DFT results

OH-terminated bixbyite Y$_{2}$O$_{3}$(111) with a bridging OH density of 3.1 nm⁻², surface O atom (bonded to Y, and to Ti of the adsorbate; 0.8 Å above the adsorbate-free surface's top heavy atom) beside the adsorbed product of the step O-H* + TiCl4 → O-TiCl3* + HCl, θ = 0.52 nm⁻² by r²SCAN ΔSCF on r²SCAN+rVV10 geometries (remark: its lab check passed, but had no case like this; the product may have lower forms) => binding energy E$_{b}$ of the oxygen 1s level with respect to the vacuum level of the surface without adsorbates (calibrated to one measured line) 533.78 eV, O 1s binding energy shift relative to the substrate peak 0.89 eV, O 1s CLS in the initial-state approximation, relative to the substrate peak 0.82 eV, O 1s XPS shift due to final-state effects, measured from the substrate's own peak 0.07 eV
hydroxylated β-Ga$_{2}$O$_{3}$(010) (5.8 terminal OH/nm², 5.8 bridging OH/nm²), surface O atom (bonded to H and Ga, and to Zn of the adsorbate; 0.2 Å below the adsorbate-free surface's top heavy atom; one of 2 alike) beside the adsorbed product of the step O-H* + O-ZnEt* → (O)2Zn* + C2H6 (earlier: ZnEt2 binds at O-H and loses Et as C2H6), θ = 0.73 nm⁻² by PBEsol ΔSCF on r²SCAN+rVV10 geometries (remark: its lab check passed, but had no case like this; the product may have lower forms) => binding energy E$_{b}$ of the oxygen 1s level with respect to the vacuum level of the surface without adsorbates (calibrated to one measured line) 537.29 eV, O 1s binding energy shift relative to the substrate peak 1.52 eV
amorphous HfO2 with 6.7 OH per nm², O atom (in a molecule with no bond to the surface; bonded to H and S; donating an H bond to O) of intact adsorbed MeSO3H, coverage 0.84 per nm² by PBEsol ΔSCF on r²SCAN+rVV10 geometries (remark: its lab check passed, but had no case like this; one small patch, and a learned potential made the glass; at best metastable, as a reacted form is lower) => binding energy E$_{b}$ of the oxygen 1s level with respect to the vacuum level of the surface without adsorbates (calibrated to one measured line) 537.59 eV, O 1s binding energy shift relative to the substrate peak 3.08 eV
hydroxylated hexagonal La2O3(0001), with 10.0 OH per nm², surface O atom (bonded to O and 5 La; 3.5 Å below the adsorbate-free surface's top heavy atom) beside reacted XeF2 (split into Xe (with no bond to the surface) and 2 × F (on La)), coverage 0.83 per nm² by r²SCAN ΔSCF on r²SCAN+rVV10 geometries (remark: its lab check passed, but had no case like this; one of several forms of this termination; the surface is metastable, as it has a lower form; other products may be lower; a little less sure, as it converged slowly) => binding energy E$_{b}$ of the oxygen 1s level with respect to the vacuum level of the surface without adsorbates (calibrated to one measured line) 535.14 eV